crystal  space group  system  theory  remark  result  expt.
Ca2FeSbO6  P21/m  -  DFT-r2SCAN  -  calculated density 5.02 g/cm3; ΔE vs. competing phases 17 meV/atom; cohesive energy of the solid 5.22 eV atom⁻¹  -
V3MoO6  R3  double counting: fixed, bands: r2scan, kelvin: 600, wavelength: 633  r2SCAN+DMFT at 600 K with no U on the anions and a fixed double counting  as a metal, which may be false  E$_{g}$ from paramagnetic DMFT optics 0.0 eV  -
delafossite CuGaO2  R-3m  -  r2SCAN+U  -  calculated density 6.28 g/cm3; ΔE vs. competing phases -27 meV/atom  density 6.034 g/cm³ (X-ray)
In2GeS  I-42d  -  HSE06 with spin-orbit coupling where it matters, at 300 K  -  HSE06 electron DOS mass 0.05 mₑ  -
ε-nickel nitride  -  -  isotropic Eliashberg theory in r2SCAN  -  superconducting critical temperature T$_{c}$ (isotropic Migdal–Eliashberg, r2SCAN, with any spin–orbit coupling correction) 0.0 K  -
yttrium platinum antimonide  F$\bar{4}$3m  -  r2SCAN, of the electrons alone, at long wavelengths  -  birefringence 0.000; refraction index 4.230  -
chalcopyrite SnBeP$_{2}$  -  (111) slab  r2SCAN+rVV10  may be polar  surface energy σ 1.27 J m⁻²  -
Rb$_{2}$Sb$_{4}$S$_{7}$  P$\bar{1}$  -  r2SCAN with independent particles and HSE06's gap, at 589 nm  -  double refraction at 589 nm (if that is longer than the direct-gap wavelength) 0.499; n at 589 nm (for ħω < direct E$_{g}$) 2.86  -
Au$_{9}$Pd$_{2}$Sr$_{3}$  Immm  -  DFT-r2SCAN  -  magnetization M 0.00 μ_B/atom  -
Na2CuAs  Cmcm  -  HSEsol  -  static dielectric constant 13.8  -
ordered PbHf$_{0.75}$Ti$_{0.25}$O$_{3}$  Pm  -  DFT-HSE06  -  static dielectric constant 62.8  -
AgHg2GaS4  I-42m  -  BSE on r2SCAN  -  sulfur K-edge XANES linear dichroic signal 0.05 Mb; E$_{CBM}$ − E$_{peak}$ for the first S K-edge XANES peak (BSE) -1.7 eV  -
Os$_{2}$ZrSc  Fm$\bar{3}$m  (311) slab  DFT-r2SCAN  -  surface energy σ 2.49 J m⁻²  -
Ga$_{2}$Co$_{5}$Mn  P4/mmm  -  DFT-r2SCAN  -  atomic volume 11.6 Å3/atom  -
Ga$_{2}$ZnGeN$_{4}$  I$\bar{4}$2m  -  DFT-r2SCAN  -  calculated density 6.10 g/cm3; ΔE vs. competing phases 6 meV/atom; cohesive energy of the solid 4.26 eV atom⁻¹  -
Nb$_{5}$Si$_{3}$B  P6$_{3}$/mcm  -  DFT-r2SCAN  -  calculated density 6.99 g/cm3; ΔE vs. competing phases -6 meV/atom; cohesive energy of the solid 6.55 eV atom⁻¹; N(E$_{F}$) 0.46 per eV per atom  -
NiTmGe  Pnma  -  DFT-r2SCAN  -  calculated density 9.85 g/cm3; ΔE vs. competing phases -50 meV/atom; N(E$_{F}$) 0.49 per eV per atom  -
GaZnAgTe$_{3}$  Cm  -  DFT-HSE06  -  N$_{v}$*K* (electrons, HSE06) 0.9; m$_{e}$* (HSE06, lightest direction) 0.09 mₑ; HSE06 electron effective mass along the heaviest direction 0.16 mₑ; min[E$_{CB2}$(k) − E$_{CB1}$(k)] for k near the CBM (HSE06) 1.3 eV; assured HSE06 conduction-band complexity factor 0.9; assured DOS mass m$_{d}$* for electrons from HSE06 0.11 mₑ  -
LaCo2Ga9  P6/mmm  -  DFT-PBEsol  -  atomic volume 16.6 Å3/atom  -
La$_{2}$SrSe$_{4}$  I$\bar{4}$2d  (100) slab, alt. termination  r2SCAN+rVV10  may be polar  surface energy σ 1.02 J m⁻²  -
sulvanite-type NbCu$_{3}$Te$_{4}$  -  -  r2SCAN+rVV10, Reuss's bound at 300 K  -  r2SCAN+rVV10 bulk modulus (Reuss average) at 300 K 36.3 GPa  -
RuGdSr$_{2}$O$_{6}$  P2$_{1}$/c  -  DFT-r2SCAN  -  calculated density 6.32 g/cm3; ΔE vs. competing phases -15 meV/atom; cohesive energy of the solid 5.78 eV atom⁻¹  -
Co$_{3}$ScC  Pm$\bar{3}$m  -  DFT-r2SCAN  -  incompressibility 174 GPa  -
Sn$_{5}$La$_{2}$  Cmmm  -  r2SCAN+rVV10  -  modulus of rigidity 33 GPa; Young's modulus 84 GPa  -